formula & symmetry & case & functional & remark & γ$_{surf}$ [J/m^2] \\
\hline
Ni4Zn & R-3m & (10-11) surface, 6.5 Å film & HSE06 hybrid DFT & doubtful: it includes the strain energy of another functional's geometry & 1.47 \\
Ti$_4$AlGeN$_2$ & P$\bar{6}$m2 & (11$\bar{2}$0) slab, slab thickness = 6.0 Å & PET-OMat-S (machine-learned potential) & - & 2.02 \\
YbAuIn$_2$ & Cmcm & (001) slab, slab thickness = 15.0 Å & r2SCAN meta-GGA & doubtful: it includes the strain energy of another functional's geometry & 1.03 \\
SnGe$_2$Te$_6$ & C2/c & (010) slab, slab thickness = 12.3 Å & r2SCAN meta-GGA & - & 0.25 \\
Cu3AsSe4 & Pmn21 & (110) surface, 10.1 Å film & HSE06 hybrid DFT & doubtful: it includes the strain energy of another functional's geometry & 0.44 \\
CoPt3 & Pm-3m & (111) surface, 4.4 Å film & DFT (PBEsol) & - & 1.95 \\
CaAg$_2$SiSe$_4$ & I222 & (100) slab, slab thickness = 3.5 Å & r2SCAN+D3(BJ) & - & 0.34 \\
B3NPAs & Cm & (010) surface, 8.9 Å film & DFT (PBEsol) & - & -0.10 \\